R3m Ga3PO7(11-20) on P42/mnm SnO2(100) was studied in r²SCAN+rVV10 with HSE06 band edges, where its valence band offset of Ga3PO7 with respect to SnO2 equals 0.371 eV and its conduction band offset of Ga3PO7 with respect to SnO2 equals 2.99 eV.